According to PBEsol, CsCaSbCl6 [P312] has an average volume per atom of 35.8 Å³ per atom.
According to PET-MAD-S 1.6 (machine-learned potential), GaIn2P3 [Imm2, #44] has an average volume per atom of 23.8 Å³ per atom.
According to PBEsol, ordered In0.75Ga0.25Sb [I-42m, #121] has an average volume per atom of 33.0 Å³ per atom.
At the PET-MAD-S 1.6 (machine-learned potential) level, TiAuZn2 [F-43m, #216] shows an average volume per atom of 15.4 Å³ per atom.